{"formula": "orthorhombic TiS", "sg": "No. 62", "xc": "r²SCAN", "second-order elastic constant C11 [GPa]": 234, "second-order elastic constant C12 [GPa]": 99.8, "second-order elastic constant C13 [GPa]": 124, "second-order elastic constant C22 [GPa]": 218, "second-order elastic constant C23 [GPa]": 66.0, "second-order elastic constant C33 [GPa]": 180}
{"formula": "tetragonal Pd2AuZn9", "sg": "No. 123", "xc": "r²SCAN", "second-order elastic constant C11 [GPa]": 153, "second-order elastic constant C12 [GPa]": 102, "second-order elastic constant C13 [GPa]": 122, "second-order elastic constant C33 [GPa]": 143, "second-order elastic constant C44 [GPa]": 63.2, "second-order elastic constant C66 [GPa]": 55.2}
{"formula": "tetragonal CH3O7PrS", "sg": "No. 78", "xc": "r2SCAN+rVV10", "second-order elastic constant C16 [GPa]": 3.0}
{"formula": "monoclinic Ag2Br2Cl", "sg": "No. 12", "xc": "r2SCAN+rVV10", "second-order elastic constant C46 [GPa]": 2.6}
{"formula": "orthorhombic BaPb", "sg": "No. 63", "xc": "r²SCAN", "second-order elastic constant C11 [GPa]": 53.6, "second-order elastic constant C12 [GPa]": 16.8, "second-order elastic constant C13 [GPa]": 18.0, "second-order elastic constant C22 [GPa]": 45.4, "second-order elastic constant C23 [GPa]": 14.3, "second-order elastic constant C33 [GPa]": 48.1}
{"formula": "hexagonal La2Pd2SiAs", "sg": "No. 187", "xc": "r²SCAN", "second-order elastic constant C11 [GPa]": 168, "second-order elastic constant C12 [GPa]": 102, "second-order elastic constant C13 [GPa]": 58.7, "second-order elastic constant C33 [GPa]": 130, "second-order elastic constant C44 [GPa]": 36.6}
{"formula": "Y6Ge2SiTe3", "sg": "C2/m", "xc": "r2SCAN+rVV10", "second-order elastic constant C44 [GPa]": 65.7, "second-order elastic constant C55 [GPa]": 39.4, "second-order elastic constant C66 [GPa]": 32.8, "second-order elastic constant C15 [GPa]": 14.5, "second-order elastic constant C25 [GPa]": -7.1, "second-order elastic constant C35 [GPa]": -7.1}
{"formula": "monoclinic CaScO(AsO4)", "sg": "No. 15", "xc": "r²SCAN", "remark": "elastically unstable", "second-order elastic constant C44 [GPa]": 27.0, "second-order elastic constant C55 [GPa]": 64.5, "second-order elastic constant C66 [GPa]": 20.1, "second-order elastic constant C15 [GPa]": 25.6, "second-order elastic constant C25 [GPa]": 1.4, "second-order elastic constant C35 [GPa]": -16.1}
{"formula": "tetragonal LaNiAl6", "sg": "No. 123", "xc": "r²SCAN", "second-order elastic constant C11 [GPa]": 180, "second-order elastic constant C12 [GPa]": 29.0, "second-order elastic constant C13 [GPa]": 58.4, "second-order elastic constant C33 [GPa]": 167, "second-order elastic constant C44 [GPa]": 66.2, "second-order elastic constant C66 [GPa]": 58.6}
{"formula": "triclinic SrFeF6", "sg": "No. 2", "xc": "r2SCAN+U", "second-order elastic constant C24 [GPa]": 2.3, "second-order elastic constant C25 [GPa]": 12.1, "second-order elastic constant C26 [GPa]": -4.5, "second-order elastic constant C34 [GPa]": 28.2, "second-order elastic constant C35 [GPa]": 13.7, "second-order elastic constant C36 [GPa]": -5.0}
{"formula": "orthorhombic Sc2ZrNiCu2In3", "sg": "No. 38", "xc": "r²SCAN", "second-order elastic constant C44 [GPa]": 57.4, "second-order elastic constant C55 [GPa]": 85.3, "second-order elastic constant C66 [GPa]": 86.2}
{"formula": "monoclinic IrSiTe", "sg": "No. 14", "xc": "r²SCAN", "second-order elastic constant C11 [GPa]": 250, "second-order elastic constant C12 [GPa]": 75.7, "second-order elastic constant C13 [GPa]": 79.2, "second-order elastic constant C22 [GPa]": 326, "second-order elastic constant C23 [GPa]": 75.7, "second-order elastic constant C33 [GPa]": 269}
{"formula": "Hf6Sn2C", "sg": "Fm-3m", "xc": "r²SCAN", "second-order elastic constant C11 [GPa]": 177, "second-order elastic constant C12 [GPa]": 116, "second-order elastic constant C44 [GPa]": 85.5}
{"formula": "tetragonal CuAgGa4", "sg": "No. 123", "xc": "r²SCAN", "second-order elastic constant C11 [GPa]": 119, "second-order elastic constant C12 [GPa]": 48.3, "second-order elastic constant C13 [GPa]": 66.7, "second-order elastic constant C33 [GPa]": 98.4, "second-order elastic constant C44 [GPa]": 37.2, "second-order elastic constant C66 [GPa]": 19.1}
{"formula": "SrAu2(SO4)4", "sg": "C2/m", "xc": "r²SCAN", "second-order elastic constant C46 [GPa]": 6.1}
{"formula": "TiNb2Pt", "sg": "Ama2", "xc": "r²SCAN", "second-order elastic constant C44 [GPa]": 137, "second-order elastic constant C55 [GPa]": 81.8, "second-order elastic constant C66 [GPa]": 81.3}